DFT results

According to r2SCAN, Nb$_2$Fe$_3$Si [P6$_3$/mmc, #194] has an atomic volume of 13.4 Å3/atom.